First-principles data

| Compound | Functional | Remark | Formation energy taking CH₄(g), H₂O(g) and H₂(g) as reference states [eV] |
|---|---|---|---|
| CH₂C(CH₂)CHO on Ru(101̄1) | optB88-vdW//rev-vdW-DF2 | the same calculation in rev-vdW-DF2 missed its lab check | 2.58 |